{"formula": "monoclinic SnCr₃La", "sg": "#11", "xc": "r2SCAN", "formation energy per atom [eV atom⁻¹]": -0.3}
{"formula": "Cr2Ga", "sg": "P-3m1", "xc": "r2SCAN+rVV10", "formation energy per atom [eV atom⁻¹]": 0.0}
{"formula": "Z-phase TaCrN", "sg": "#129", "xc": "PBEsol", "formation energy per atom [eV atom⁻¹]": -0.9}
{"formula": "rhombohedral Cr₂AlFeO₆", "sg": "#146", "xc": "r2SCAN+U", "formation energy per atom [eV atom⁻¹]": -2.4}
{"formula": "monoclinic Sr₅GeP₂", "sg": "#14", "xc": "r2SCAN", "formation energy per atom [eV atom⁻¹]": -1.0}
{"formula": "Ga2TaO3", "sg": "Pc", "xc": "r2SCAN", "formation energy per atom [eV atom⁻¹]": -2.0}
{"formula": "tetragonal Ti₂GeO₆", "sg": "#136", "xc": "r2SCAN+rVV10", "formation energy per atom [eV atom⁻¹]": -2.9}
{"formula": "triclinic LiFe(SO₄)F (lithium iron sulfate fluoride)", "sg": "#1", "xc": "r2SCAN+U", "formation energy per atom [eV atom⁻¹]": -2.0}
{"formula": "trigonal Sn₂GaV₉", "sg": "#165", "xc": "r2SCAN", "formation energy per atom [eV atom⁻¹]": -0.2}
{"formula": "tetragonal TiGe₅", "sg": "#140", "xc": "r2SCAN", "formation energy per atom [eV atom⁻¹]": 0.0}
{"formula": "orthorhombic Ta₇B₂", "sg": "#47", "xc": "r2SCAN", "formation energy per atom [eV atom⁻¹]": -0.4}
{"formula": "tetragonal CoY₂LiC₂", "sg": "#136", "xc": "r2SCAN", "formation energy per atom [eV atom⁻¹]": -0.2}
{"formula": "ScGa2N3", "sg": "Imm2", "xc": "r2SCAN", "formation energy per atom [eV atom⁻¹]": -1.0}
{"formula": "monoclinic Mg₂Si₂As₃P", "sg": "#5", "xc": "r2SCAN", "formation energy per atom [eV atom⁻¹]": -0.4}
{"formula": "MgMoN2", "sg": "P63/mmc", "xc": "r2SCAN", "formation energy per atom [eV atom⁻¹]": -1.1}
{"formula": "monoclinic ZrCu₂GeO₆", "sg": "#12", "xc": "r2SCAN", "formation energy per atom [eV atom⁻¹]": -1.9}
{"formula": "LaCr3", "sg": "I4/mmm", "xc": "r2SCAN", "formation energy per atom [eV atom⁻¹]": 0.2}
{"formula": "As7Te7Cl6F", "sg": "R3", "xc": "r2SCAN+rVV10", "formation energy per atom [eV atom⁻¹]": -0.5}
{"formula": "monoclinic Mg₂TiCN₄", "sg": "#12", "xc": "r2SCAN+rVV10", "formation energy per atom [eV atom⁻¹]": -1.2}
{"formula": "hexagonal Cr₈CoCd₃S₁₆", "sg": "#186", "xc": "r2SCAN", "formation energy per atom [eV atom⁻¹]": -1.0}
{"formula": "tephroite (dimanganese silicate)", "measured": "formation enthalpy = -413.5 kcal/mol (tephroite, 298 K)", "xc": "r2SCAN+U", "formation energy per atom [eV atom⁻¹]": -2.5}
{"formula": "Li5SbTe", "sg": "I41md", "xc": "r2SCAN+rVV10", "formation energy per atom [eV atom⁻¹]": -0.9}
{"formula": "monoclinic BeAgLiSiS₄", "sg": "#7", "xc": "r2SCANh", "formation energy per atom [eV atom⁻¹]": -1.0}
{"formula": "TiV2O6", "sg": "C2/m", "xc": "r2SCAN+U", "formation energy per atom [eV atom⁻¹]": -2.7}